First-principles data

## cubic boron nitride, interstitial germanium (Ge_{i}) diffusion, path: the lowest for long-range travel, charge 0
DFT (r2SCAN) results
remark: it may have changed its form; not checked against measurements
E_m at +2% biaxial (001) in-plane strain, most favourable orientation: 6.017 eV

## initially bare α-Al2O3(1-102), after replacing 4.1 O per nm² by 2 Br each, reaction O(surface) + 2 HBr(g) → 2 Br(surface) + H2O(g), 1.22 nm² cell
HSE06//r2SCAN+rVV10 results
remark: not checked against measurements; a rebuilt layer, which a real surface needn't reach
mean ΔE_rxn from zero up to this coverage: -0.76 eV
average ΔE of reaction over the coverage range from 1.6 per nm² to the present coverage: -0.55 eV